{"compound": "NaKS", "space_group": "Pnma", "method": "r2SCAN+U, at the ground state's structure", "estimated E_CBM − E_5d for Eu²⁺ [eV]": 0.10}
{"compound": "CaBaSiS₄", "space_group": "Pnma", "method": "r2SCAN+U, at the ground state's structure", "estimated E_CBM − E_5d for Eu²⁺ [eV]": 0.78}